TPSS run on orthorhombic HfSc2Mn3Ge3 (Amm2) finished: density of states within about 0.4 eV of the Fermi level = 0.795 states/eV per atom, spin polarisation near the Fermi level = -20.12 %, largest spin moment on one atom = 2.962 μB
HSE run on A15 Mo3Si finished: density of states within about 0.4 eV of the Fermi level = 0.404 states/eV per atom
r2SCAN+SOC run on tetragonal MnAg3S4 (I-42m) finished: density of states within about 0.4 eV of the Fermi level = 0.355 states/eV per atom, largest spin moment on one atom = 2.464 μB, largest orbital moment on one atom, in size = 0.012 μB
GAM run on tetragonal Y2FeZnC (P4/mmm) finished: density of states within about 0.4 eV of the Fermi level = 0.555 states/eV per atom
SG4 run on AgPS (Pnma), -2.4% biaxial strain in the (001) plane finished: density of states within about 0.4 eV of the Fermi level = 0.061 states/eV per atom, energy relative to the unstrained cell = 6.329 meV/atom, mean in-plane stress, positive in tension = -2.115 GPa
HISS+SOC run on Mg3Sc6Hf2Ti (Cmmm) finished: density of states within about 0.4 eV of the Fermi level = 0.655 states/eV per atom, energy of mixing from MgSc2Hf and MgSc2Ti in the P4/mmm structure = 7.467 meV/atom
MS-B86bl run on trigonal Ag3O (P-31m) finished: density of states within about 0.4 eV of the Fermi level = 0.205 states/eV per atom
PBEsol+D3(BJ) run on orthorhombic Zn2HgTe3 (I2_12_12_1) finished: density of states within about 0.4 eV of the Fermi level = 0.063 states/eV per atom
LDA run on orthorhombic ordered Fe2Sb0.5As0.5 (Imma) finished: density of states within about 0.4 eV of the Fermi level = 1.034 states/eV per atom, spin polarisation near the Fermi level = -25.27 %, largest spin moment on one atom = 2.549 μB
GGA-PBEsol run on Ca3YAu4Li4 (Cm) finished: density of states within about 0.4 eV of the Fermi level = 0.557 states/eV per atom, highest zone-centre vibration of the computed cell = 386.6 cm⁻¹, energy of mixing from CaAuLi and YAuLi in the Imm2 structure = -2.255 meV/atom
AM05 run on Mo8SiGe3 (P422) finished: density of states within about 0.4 eV of the Fermi level = 0.799 states/eV per atom
SOGGA run on monoclinic Ba2Sr3Pd (C2/m) finished: density of states within about 0.4 eV of the Fermi level = 1.058 states/eV per atom